With r²SCAN+rVV10 with HSE06 band edges, we obtain for R-3m RbErS2(0001) on Pnma SrZnO2(001) (remark: 4f levels left out) a valence offset (film less substrate) of 3.27 eV and a conduction offset (film less substrate) of 2.58 eV.

With r²SCAN+rVV10 with HSE06 band edges, we obtain for tetragonal ScPO4(110)/monoclinic ZrO2(110) a valence offset (film less substrate) of -0.877 eV and a conduction offset (film less substrate) of 0.630 eV.

Calculations on hexagonal Cr2AlC(0001) on top of trigonal AgScSe2(10-12), fit 3 with r²SCAN+rVV10 (remark: this method failed a lab check: work of separation) yield a work of separation of 2.49 J/m².

With r²SCAN+rVV10, we obtain for fcc Pt(111) on top of cubic PtAl(110), fit 2 a work of separation of 3.90 J/m², a shortest distance across of 2.37 Å and a contact potential of 1.12 eV.